DFT results

compound; symmetry; theory; result
CrFeSi2; P21, monoclinic; r²SCAN; g(EF) 0.23 per eV per atom
LiAc2NpS6; P21/c, monoclinic; r²SCAN; "calculated direct band gap 1.02 eV; calculated Eg (with SOC) 0.72 eV"
La4Ir8P7; P21/m; r²SCAN; g(EF) 0.35 per eV per atom
Ca3Mg2Ag6; Im-3m, cubic; r²SCAN; "reflectance at 450 nm 72 %; reflectance at 550 nm 74 %; reflectance at 633 nm 80 %; reflectance at 650 nm 81 %"
Zn5Ga7; C2/m, monoclinic; r²SCAN; V/N 17.3 Å^3/atom
NaGaS3; P21; r²SCAN; "average Bader volume of Na 9.9 Å^3; average Bader volume of Ga 13.5 Å^3; average Bader volume of S 30.7 Å^3"
LaCu2Ga3; P6/mmm, hexagonal; r²SCAN; "dNN(Cu–Ga) 2.57 angstrom; dNN(La–Cu) 3.12 angstrom"
Mg4Ag5Au; C2/m, monoclinic; r²SCAN; "modulus of elasticity in shear 25.8 GPa; E 69.8 GPa; transverse contraction ratio 0.35; ρ_calc 7.81 g cm⁻³; hydrostatic bulk modulus 80.0 GPa; universal anisotropy index A^U 6.6"
Mn(OH)Cl; Pnma, orthorhombic; HSE; calculated direct band gap 4.74 eV
LaYAlSi; Amm2; r²SCAN; calculated Eg 0.00 eV
MgIn3Sn4; P4/mmm, tetragonal; r²SCAN; calculated Eg (with SOC) 0.00 eV
LaAsP; P21/c, monoclinic; r²SCAN; V/N 24.2 Å^3/atom
VMnSi4; C2/m, monoclinic; r²SCAN; "reflectance at 450 nm 47 %; reflectance at 550 nm 46 %; reflectance at 633 nm 44 %; reflectance at 650 nm 43 %"
Ti2Fe; Cmcm, orthorhombic; r²SCAN; "partial DOS of Ti 3d states at EF per eV and Ti atom 0.71; partial DOS of Fe 3d states at EF per eV and Fe atom 0.38"
Ti5BBi3; P63/mcm; r²SCAN; "⟨q_Bader⟩(Ti) 1.14 e; ⟨q_Bader⟩(B) -1.72 e; ⟨q_Bader⟩(Bi) -1.32 e"
C11H16BNO4; P21, monoclinic; r²SCAN+rVV10; "magnitude of CQ(N) 1.52 MHz; highest-frequency N NQR line 1.50 MHz"